Calculated properties

Cs3KLi2La2Cl12 [P-4m2]
functional: optB88-vdW
remark: doubtful: it includes the strain energy of another functional's geometry
ΔE_mix vs. Fm3̄m Cs₂LiLaCl₆ and Fm3̄m K₂LiLaCl₆: 0.637 meV/atom